## a-Ga-Zn-O (cation ratio Ga:Zn = 1:2), Zn atom (bonded to 4 O at 1.92 to 2.12 Å), pristine, quenched model 6
HSE06 on r2SCAN geometries results
remark: such values missed their lab check; a learned potential made the glass
⁶⁷Zn quadrupolar coupling constant C_Q: 27.7 MHz

## amorphous In-Ga-Zn oxide (In:Ga:Zn = 4:1:1), Zn atom (bonded to 5 O at 1.99 to 2.23 Å), defect-free, quenched sample 5
HSE06 on r2SCAN geometries results
remark: such values missed their lab check; a learned potential made the glass; the sign means little, as η is near 1
⁶⁷Zn quadrupolar coupling constant C_Q: 8.9 MHz

## a-Ga-Zn-O (cation ratio Ga:Zn = 1:5), Zn atom (bonded to 4 O; 2.43 Å from the defect) at an O vacancy (charge 0; the missing O was bonded to 4 Zn; nearest metals Zn at 1.5 Å, Zn at 1.5 Å, Zn at 1.9 Å, Zn at 2.4 Å and Zn at 3.4 Å)
LAK on r2SCAN geometries results
remark: such values missed their lab check; a learned potential made the glass
⁶⁷Zn quadrupolar coupling constant C_Q: 33.8 MHz

## amorphous In-Ga-Zn-O (In:Ga:Zn = 1:1:4), Zn atom (bonded to 4 O at 1.89 to 2.07 Å), pristine, quenched model 6
HSE06 on r2SCAN geometries results
remark: such values missed their lab check; a learned potential made the glass; the sign means little, as η is near 1
⁶⁷Zn quadrupolar coupling constant C_Q: -23.4 MHz

## a-Ga-Zn-O (cation ratio Ga:Zn = 1:1), Zn atom (bonded to 4 O; to 3 O without the defect; 3.58 Å from the defect) at an O vacancy holding one H (charge -1; as H on metal; the missing O was bonded to 2 Ga and 1 Zn; nearest metals Ga at 1.2 Å, Ga at 1.7 Å, Zn at 2.7 Å, Ga at 3.5 Å and Zn at 3.6 Å)
LAK on r2SCAN geometries results
remark: such values missed their lab check; a learned potential made the glass; metals trap two of the electrons
⁶⁷Zn quadrupolar coupling constant C_Q: -26.9 MHz

## amorphous In-Ga-Zn-O (In:Ga:Zn = 3:1:1), Zn atom (with a share of the trapped electrons; neighbours O at 2.07, 2.18, 2.26 and 2.38 Å; nearest metal In at 2.68 Å; 5.28 Å from the defect) at interstitial H (charge -1; as a hydroxyl; nearest metals In at 2.3 Å, Zn at 2.3 Å, Zn at 2.6 Å, In at 2.7 Å and In at 2.8 Å)
LAK on r2SCAN geometries results
remark: such values missed their lab check; a learned potential made the glass; it may ionize in a larger cell; metals trap two of the electrons, and in HSE06 such forms are almost never as stable as charge +1
⁶⁷Zn quadrupolar coupling constant C_Q: -14.2 MHz
asymmetry parameter η of the electric field gradient tensor: 0.72

## a-In-Zn-O (cation ratio In:Zn = 1:5), Zn atom (bonded to 4 O; 3.01 Å from the defect) at interstitial H (charge -1; as a hydroxyl; nearest metals Zn at 2.4 Å, Zn at 2.4 Å, Zn at 2.6 Å, Zn at 2.8 Å and In at 2.9 Å)
HSE06 on r2SCAN geometries results
remark: such values missed their lab check; a learned potential made the glass; it may ionize in a larger cell; metals trap two of the electrons, and in HSE06 such forms are almost never as stable as charge +1
⁶⁷Zn quadrupolar coupling constant C_Q: -23.0 MHz

## amorphous In-Ga-Zn-O (In:Ga:Zn = 1:1:2), Zn atom (bonded to 4 O; 2.52 Å from the defect) at an O vacancy holding one H (charge -1; as H on metal; the missing O was bonded to 2 Ga and 1 Zn; nearest metals Ga at 1.5 Å, Ga at 1.7 Å, Zn at 2.1 Å, Zn at 3.2 Å and Zn at 3.4 Å)
HSE06 on r2SCAN geometries results
remark: such values missed their lab check; a learned potential made the glass; metals trap two of the electrons, and in HSE06 such forms are almost never as stable as charge +1; the sign means little, as η is near 1
⁶⁷Zn quadrupolar coupling constant C_Q: 15.5 MHz

## amorphous In-Ga-Zn oxide (In:Ga:Zn = 5:1:3), Zn atom (bonded to 4 O at 1.93 to 2.03 Å), defect-free, quenched sample 6
HSE06 on r2SCAN geometries results
remark: such values missed their lab check; a learned potential made the glass
⁶⁷Zn quadrupolar coupling constant C_Q: -14.1 MHz

## amorphous In-Ga-Zn-O (In:Ga:Zn = 1:2:1), Zn atom (bonded to 5 O; to 4 O without the defect; 3.34 Å from the defect) at interstitial H (charge -1; as H on metal; nearest metals Ga at 1.6 Å, Zn at 2.6 Å, Ga at 2.8 Å, Zn at 2.9 Å and In at 3.0 Å)
HSE06 on r2SCAN geometries results
remark: such values missed their lab check; a learned potential made the glass; usually not the lowest form at this charge; includes a lasting rearrangement of the glass
⁶⁷Zn quadrupolar coupling constant C_Q: 19.8 MHz

## a-In-Zn-O (cation ratio In:Zn = 1:3), Zn atom (bonded to 4 O; to 5 O without the defect; 2.01 Å from the defect) at an O vacancy with one H 2.4 Å away (charge -1; as H on metal; the missing O was bonded to 1 In and 3 Zn; the metals nearest to the vacant site are In at 1.7 Å, Zn at 1.8 Å, Zn at 2.0 Å, Zn at 2.3 Å and In at 3.3 Å)
HSE06 on r2SCAN geometries results
remark: such values missed their lab check; a learned potential made the glass; it may ionize in a larger cell; metals trap two of the electrons, and in HSE06 such forms are almost never as stable as charge +1
⁶⁷Zn quadrupolar coupling constant C_Q: -19.0 MHz

## amorphous In-Zn oxide (In:Zn = 1:2), Zn atom (bonded to 4 O at 1.89 to 2.08 Å), defect-free, quenched sample 7
r2SCAN results
remark: such values missed their lab check; a learned potential made the glass
⁶⁷Zn quadrupolar coupling constant C_Q: -25.9 MHz
asymmetry parameter η of the electric field gradient tensor: 0.29

## amorphous In-Ga-Zn-O (In:Ga:Zn = 1:3:6), Zn atom (bonded to 4 O; 3.62 Å from the defect) at interstitial H (charge -1; as a hydroxyl; nearest metals Zn at 2.4 Å, In at 2.6 Å, Ga at 2.6 Å, Ga at 2.6 Å and Zn at 2.7 Å)
HSE06 on r2SCAN geometries results
remark: such values missed their lab check; a learned potential made the glass; metals trap two of the electrons, and in HSE06 such forms are almost never as stable as charge +1
⁶⁷Zn quadrupolar coupling constant C_Q: -30.3 MHz

## amorphous In-Ga-Zn oxide (In:Ga:Zn = 2:1:3), Zn atom (bonded to 4 O at 1.85 to 2.06 Å), defect-free, quenched sample 6
r2SCAN results
remark: such values missed their lab check; a learned potential made the glass
⁶⁷Zn quadrupolar coupling constant C_Q: -28.6 MHz
asymmetry parameter η of the electric field gradient tensor: 0.47

## a-Ga-Zn-O (cation ratio Ga:Zn = 2:1), Zn atom (bonded to 5 O; to 4 O without the defect; 3.64 Å from the defect) at an O vacancy (charge 0; the missing O was bonded to 2 Ga and 1 Zn; nearest metals Zn at 1.3 Å, Ga at 1.6 Å, Ga at 2.8 Å, Ga at 3.2 Å and Ga at 3.5 Å)
HSE06 on r2SCAN geometries results
remark: such values missed their lab check; a learned potential made the glass; includes a lasting rearrangement of the glass
⁶⁷Zn quadrupolar coupling constant C_Q: 20.3 MHz

## amorphous In-Ga-Zn-O (In:Ga:Zn = 2:1:1), Zn atom (bonded to 5 O at 1.93 to 2.26 Å), pristine, quenched model 8
r2SCAN results
remark: such values missed their lab check; a learned potential made the glass
⁶⁷Zn quadrupolar coupling constant C_Q: 29.7 MHz
asymmetry parameter η of the electric field gradient tensor: 0.60

## amorphous In-Ga-Zn-O (In:Ga:Zn = 2:3:1), Zn atom (bonded to 6 O; to 5 O without the defect; 2.23 Å from the defect) at an O vacancy (charge +2; the missing O was bonded to 1 In, 2 Ga and 1 Zn; nearest metals In at 2.0 Å, Ga at 2.0 Å, Zn at 2.2 Å, Ga at 2.4 Å and Ga at 3.4 Å)
HSE06 on r2SCAN geometries results
remark: such values missed their lab check; a learned potential made the glass; includes a lasting rearrangement of the glass; the sign means little, as η is near 1
⁶⁷Zn quadrupolar coupling constant C_Q: 11.7 MHz

## a-In-Zn-O (cation ratio In:Zn = 1:1), Zn atom (bonded to 4 O; 3.26 Å from the defect) at an O vacancy holding two H (charge 0; as two H on metals; the missing O was bonded to 3 In; nearest metals In at 1.9 Å, In at 2.3 Å, In at 2.4 Å, Zn at 3.2 Å and Zn at 3.3 Å)
HSE06 on r2SCAN geometries results
remark: such values missed their lab check; a learned potential made the glass; includes a lasting rearrangement of the glass
⁶⁷Zn quadrupolar coupling constant C_Q: 21.5 MHz

## amorphous In-Ga-Zn-O (In:Ga:Zn = 10:1:1), Zn atom (bonded to 4 O at 1.92 to 2.03 Å), pristine, quenched model 5
r2SCAN results
remark: such values missed their lab check; a learned potential made the glass
⁶⁷Zn quadrupolar coupling constant C_Q: 19.1 MHz
asymmetry parameter η of the electric field gradient tensor: 0.24

## amorphous In-Ga-Zn oxide (In:Ga:Zn = 3:2:1), Zn atom (bonded to 4 O; 2.88 Å from the defect) at an O vacancy holding one H (charge -1; as H on metal; the missing O was bonded to 2 In, 1 Ga and 1 Zn; nearest metals Ga at 1.6 Å, In at 2.1 Å, In at 2.2 Å, Zn at 2.9 Å and Zn at 3.0 Å)
r2SCAN results
remark: such values missed their lab check; a learned potential made the glass; it may ionize in a larger cell; metals trap two of the electrons, and in HSE06 such forms are almost never as stable as charge +1
⁶⁷Zn quadrupolar coupling constant C_Q: -15.2 MHz
asymmetry parameter η of the electric field gradient tensor: 0.60

## amorphous In-Ga-Zn oxide (In:Ga:Zn = 2:1:2), Zn atom (neighbours O at 2.03, 2.06, 2.19 and 2.50 Å; H at 1.57 Å; nearest metal Zn at 2.72 Å; 1.57 Å from the defect) at interstitial H (charge -1; as H on metal; nearest metals Zn at 1.6 Å, Ga at 2.9 Å, In at 3.0 Å, Zn at 3.0 Å and In at 3.5 Å)
HSE06 on r2SCAN geometries results
remark: such values missed their lab check; a learned potential made the glass; usually not the lowest form at this charge
⁶⁷Zn quadrupolar coupling constant C_Q: -36.2 MHz
asymmetry parameter η of the electric field gradient tensor: 0.65

## amorphous In-Ga-Zn-O (In:Ga:Zn = 1:4:1), Zn atom (bonded to 5 O; 3.81 Å from the defect) at an O vacancy holding two H (charge +2; as one H on metal and a hydroxyl; the missing O was bonded to 3 Ga and 1 Zn; nearest metals Ga at 1.8 Å, Ga at 2.0 Å, Ga at 2.4 Å, Zn at 2.7 Å and Ga at 3.5 Å)
HSE06 on r2SCAN geometries results
remark: such values missed their lab check; a learned potential made the glass; the sign means little, as η is near 1
⁶⁷Zn quadrupolar coupling constant C_Q: -11.5 MHz

## amorphous In-Zn oxide (In:Zn = 2:1), Zn atom (bonded to 4 O at 1.92 to 2.07 Å), defect-free, quenched sample 3
r2SCAN results
remark: such values missed their lab check; a learned potential made the glass
⁶⁷Zn quadrupolar coupling constant C_Q: 21.0 MHz
asymmetry parameter η of the electric field gradient tensor: 0.18

## a-Ga-Zn-O (cation ratio Ga:Zn = 5:1), Zn atom (bonded to 4 O and 1 H; to 5 O without the defect; 2.02 Å from the defect) at interstitial H (charge -1; as H on metal; nearest metals Ga at 1.5 Å, Zn at 2.0 Å, Ga at 3.0 Å, Ga at 3.3 Å and Ga at 3.3 Å)
HSE06 on r2SCAN geometries results
remark: such values missed their lab check; a learned potential made the glass; usually not the lowest form at this charge; includes a lasting rearrangement of the glass
⁶⁷Zn quadrupolar coupling constant C_Q: -19.2 MHz

## InGaZnO₄ (amorphous), Zn atom (with a share of the trapped electrons; neighbours O at 1.92, 1.99 and 2.04 Å; nearest metal Zn at 2.47 Å; 1.81 Å from the defect) at an O vacancy with one H 2.7 Å away (charge -1; as H on metal; the missing O was bonded to 1 In and 2 Zn; the metals nearest to the vacant site are Zn at 1.2 Å, Zn at 1.8 Å, In at 2.3 Å, Ga at 2.9 Å and Ga at 2.9 Å)
HSE06 on r2SCAN geometries results
remark: such values missed their lab check; a learned potential made the glass; metals trap two of the electrons, and in HSE06 such forms are almost never as stable as charge +1
⁶⁷Zn quadrupolar coupling constant C_Q: -15.1 MHz
asymmetry parameter η of the electric field gradient tensor: 0.47

## amorphous In-Ga-Zn-O (In:Ga:Zn = 5:1:6), Zn atom (bonded to 4 O; 3.77 Å from the defect) at an O vacancy holding two H (charge +2; as one H on metal and a hydroxyl; the missing O was bonded to 4 Zn; nearest metals Zn at 1.9 Å, Zn at 1.9 Å, Zn at 2.0 Å, Zn at 2.0 Å and Ga at 3.6 Å)
LAK on r2SCAN geometries results
remark: such values missed their lab check; a learned potential made the glass
⁶⁷Zn quadrupolar coupling constant C_Q: 9.5 MHz